- monoclinic SnPt3S8 (#12), +2.4% equibiaxial strain in (100): GLLB-SC (remark: doubtful) conduction-band effective mass 0.42 m₀
- monoclinic C2H4N4 (#14): r2SCAN+rVV10 conduction-band effective mass 1.09 m₀
- rhombohedral MgLa2GeO6 (#148), -1% equibiaxial strain in (0001): DFT-HSE06 conduction-band effective mass 1.09 m₀
- monoclinic C4H2N4S4 (#15): HSE06+D3 conduction-band effective mass 2.89 m₀
- Sr3V2O8 (R-3m), +3% biaxial strain in the (0001) plane: r2SCAN-L conduction-band effective mass 2.21 m₀
- CsCN (Pmmn): DFT-HSE06 conduction-band effective mass 0.91 m₀
- hexagonal TiSiC2 (#186), uniaxial strain ε = -1.5% along [11-20]: DFT-PBEsol (remark: doubtful) conduction-band effective mass 0.64 m₀
- tetragonal tungsten trioxide (#130), +1.5% strain along the [001] axis, no transverse cell relaxation: DFT-r2SCAN (remark: doubtful) conduction-band effective mass 0.30 m₀; vs lab value: unstrained WO3 (P21/c): electron mass 0.9 m_e (298 K, approximate value)
- orthorhombic ZnPb3O4 (#38): DFT-PBEsol conduction-band effective mass 0.52 m₀
- Sr3TiPbO7 (I4mm): DFT-r2SCAN conduction-band effective mass 0.51 m₀
- tetragonal Cs2SnCl3Br (#107): DFT-PBEsol conduction-band effective mass 0.24 m₀
- cubic neon (Ne) (#229), under biaxial strain of +3% in the (001) plane, other dimensions fixed: rVV10 conduction-band effective mass 0.76 m₀; vs lab value: unstrained Ne (solid, Fm-3m): electron mass 0.5 m_e (from Wannier series of Xe impurity, impurity exciton spectra)
- rhombohedral KAuC2N2 (#166): DFT-PBEsol conduction-band effective mass 0.66 m₀
- trigonal PbMg2S3 (#156): GLLB-SC conduction-band effective mass 0.79 m₀
- trigonal Li2Ti7Nb6O30 (#143), -4.5% strain along the [1-100] axis, no transverse cell relaxation: DFT-HSE06 (remark: doubtful) conduction-band effective mass 2.86 m₀
- tetragonal PbGeSi4N8 (#82), [100]–[001] shear strain: +4.5%: DFT-r2SCAN conduction-band effective mass 0.42 m₀
- cubic calcium fluoride (CaF2) (#225), uniaxial strain ε = +0.5% along [111]: DFT-r2SCAN conduction-band effective mass 0.56 m₀
- triclinic ordered Zr0.5Ti0.5S3 (#2): r2SCAN+D3(BJ) conduction-band effective mass 0.90 m₀
- H4MnO2Cl2 (C2/m), +3% uniaxial strain along [001], other dimensions held: DFT-r2SCAN (remark: not the ground state; doubtful) conduction-band effective mass 2.17 m₀
- monoclinic C10H6B2F4N4 (#12), 4 GPa: r2SCAN+D3(BJ) conduction-band effective mass 3.53 m₀
- trigonal HfSnPtS6 (#156): SCAN+rVV10 conduction-band effective mass 0.53 m₀
- monoclinic ordered PbMg0.5Zn0.5Se2 (#6), in the Pb2CdZnSe4 lattice: DFT-HSE06 conduction-band effective mass 0.56 m₀
- orthorhombic ordered In0.25Al0.75P0.75Sb0.25 (#25), uniaxial strain ε = +2% along [001]: DFT (LDA) conduction-band effective mass 0.31 m₀
- Cs4Pb2Cl4IBr3 (Amm2): DFT-r2SCAN conduction-band effective mass 0.34 m₀